Simulation summary

r²SCAN+rVV10 predicts that single In atom on free-standing monolayer 1H-WSe2 with a single W vacancy (adsorption from the upper side, relaxed) has a Bader charge of In of 0.63 e, a Hirshfeld moment of In of 0.01 μB, a net spin moment of 1 μB and a shortest In-Se distance of 2.86 Å.
r²SCAN on r²SCAN+rVV10 geometries gives an In atom (in C6H19HfInN3O2; bonded to 2 O and N, and to 2 O of the surface) of the adsorbed product of the step In-O-H* + Hf(NMe2)4 → In-O-Hf(NMe2)3* + HNMe2 (earlier: InMe3 binds at O-H and loses Me as CH4, then H2O replaces the grafted group's Me with OH, releasing CH4 (twice)) on hydroxylated α-cristobalite SiO2(101) (single silanols, 4.9 OH/nm²) (θ = 0.61 nm⁻²) (remark: the product may have lower forms) a Bader charge of In (ground state) of 1.87 e, a Bader charge of In (with the core hole, counting its charge) of 2.29 e and an adsorbate's gain of Bader electrons with the core hole (which overstates the charge transfer) of 0.20.
DFT-r2SCAN predicts that Be replacing In (BeIn) in bixbyite indium oxide (-1 charge state, on the indium site with 6 oxygen neighbors between 2.13 and 2.23 Å) has a Bader charge of In (mean over 2 atoms 3.4 Å from the defect's centre) of 1.92 e, a Bader charge of O (one atom 3.4 Å from the defect's centre) of -1.29 e, a Bader charge of In (one atom 3.5 Å from the defect's centre) of 1.92 e, a Bader charge of O (one atom 3.5 Å from the defect's centre) of -1.29 e, a Bader charge of In (mean over 2 atoms 4.1 Å from the defect's centre) of 1.94 e and a Bader charge of In (one atom 4.4 Å from the defect's centre) of 1.92 e.
r²SCAN+rVV10 predicts that single In atom on suspended single-layer 1T-ZrS2 with one V_S in the top face (adsorption geometry, approach from the underside) has a Bader charge of In of 0.72 e and a shortest In-S distance of 2.87 Å.
DFT-r2SCAN predicts that indium interstitial in hydrogenated silicon nitride glass (SiN:H), 20 at.% hydrogen (charge 0 e, most stable site in each amorphous cell, cell-averaged) (remark: the glass is a bond-switching model; the guest binds to a flaw of the glass in some cells) has a Bader charge of In of 0.40 e and a net spin moment of 1 μB.
DFT-r2SCAN predicts that the vacancy-In pair (VO–InHf) in monoclinic hafnium oxide (charge -1, on the O site with 3 Hf at 2.04 to 2.14 Å, atom: In with 4 O at 2.18 to 2.45 Å, part of the defect) has a Bader charge of In (ground state) of 0.95 e.
DFT-r2SCAN predicts that an In self-interstitial (In_i) in zinc-blende indium phosphide [F-43m] (net charge +1 e) has a Bader charge of In (one atom 0.0 Å from the defect's centre) of 0.41 e, a Bader charge of P (mean over 4 atoms 2.7 Å from the defect's centre) of -0.84 e, a Bader charge of In (mean over 6 atoms 3.1 Å from the defect's centre) of 0.81 e and a Bader charge of P (mean over 5 atoms 4.9 Å from the defect's centre) of -0.81 e.
r²SCAN on r²SCAN+rVV10 geometries predicts that an In atom (bonded to 3 Cl) of gaseous indium trichloride (InCl3) (isolated gas-phase molecule) has a Bader charge of In (ground state) of 1.59 e and a Bader charge of In (with the core hole, counting its charge) of 1.96 e.